cadmium gold iodide (CdAu2I4) [No. 88] by GGA-PBE => volume per atom 98.4 Å³/atom